formula & space group & theory & E_vac − EF [eV] \\
\hline
MAB phase Mn2AlB2(111) surface & - & DFT (r2SCAN) & 4.77 \\
tetragonal Tb2MgGe2(310) surface & P4/mbm, #127 & DFT-PBEsol & 3.66 \\
orthorhombic YRu2SiC(110) surface & Cmcm, #63 & r²SCAN+rVV10 & 3.31 \\